DFT results

Crystal & Symmetry & System & Theory & Remark & Result \\
\hline
monoclinic Ta2Nb4As3P3 & Cm & W-for-Nb substitution (site 1 of 4), on 1 of 12 sublattice sites & DFT-HSE06 & - & N(E) within ~0.4 eV of E_F 0.202 states/eV per atom \\
(11-20) trigonal GaPbIO6 surface & P312 & thickness t = 10.3 Å & BLYP & - & ionization energy 6.8 eV \\
trigonal NaLiZnTe2 & P3m1 & - & mBJ & - & CBM effective mass 0.20 m₀ \\
(100) monoclinic Na2Tl3Br5 surface & C2/m & thickness t = 12.7 Å & DFT-HSE06 & - & average nearest-neighbor distance ⟨d_NN⟩ 3.009 Å; height difference between the highest and lowest nuclei in the film 11.55 Å; shortest interatomic contact 2.840 Å \\
NiAs-type zirconium monotelluride & - & - & DFT (LDA) & - & theoretical band-gap energy 0.0 eV \\
monoclinic Al5GaN2As4 & Cm & - & DFT-r2SCAN & - & E_form -0.5 eV/atom \\
hexagonal HfZrAsP & P6_3mc & Nb-for-Zr substitution, on 1 of 8 sublattice sites & DFT-r2SCAN & - & substitutional energy 1.5 eV \\
orthorhombic Co4Ni & Immm & - & PET-OMat-S (machine-learned potential) & - & arithmetic mean of the Voigt and Reuss shear moduli 95.76 GPa; Young's modulus (Voigt–Reuss–Hill average) 241.9 GPa; Poisson's ratio from the Hill-averaged bulk and shear moduli 0.263; polycrystalline longitudinal elastic wave velocity v_l 5.747 km s⁻¹; S-wave velocity of the polycrystalline material 3.258 km s⁻¹; Debye temperature from elastic wave velocities 487.4 K \\
Sn2GeS2Se4 & C2/m & sheet, 2 layers & DFT (LDA) & - & EA 5.8 eV \\
monoclinic Li2NiCuO4 & P2/m & neutral O monovacancy (3-fold site), 32-site supercell, all Δμ = 0 relative to the elemental phases & r²SCAN+rVV10 & - & ΔE_f 2.3 eV \\
HfZrNi2Au & Cmmm & - & DFT-PBEsol & - & N(E) within ~0.4 eV of E_F 0.651 states/eV per atom; formation energy referenced to the P4/mbm phases of Hf2Ni2Au and Zr2Ni2Au 1.167 meV per atom \\
Mg2YSc3Pd6 & I4mm & - & MACE-MPA-0 (machine-learned potential) & - & E_form -0.8 eV/atom \\
delafossite copper indium oxide & - & Lu-for-In substitution, on 1 of 7 sublattice sites & DFT-PBEsol & - & lattice parameter a 3.326 Å; cell length c 17.23 Å; mean dopant–neighbour distance over the 6 closest atoms 2.219 Å; atomic volume change ΔΩ/Ω_0 0.880 % \\
NpOS & P4/nmm & (100) surface, 7.5 Å film & DFT-r2SCAN & - & magnetization M 1.0 μB/atom \\
monoclinic Mg3Nb2O8 & C2/m & S-for-O substitution (next to 1 Nb), on 1 of 16 sublattice sites & DFT-HSE06 & doubtful: it includes the strain energy of another functional's geometry & substitutional energy 3.7 eV \\
orthorhombic Hg2Zn3Se4Te & Imm2 & - & DFT-PBEsol & - & volume per atom 26 Å3/atom \\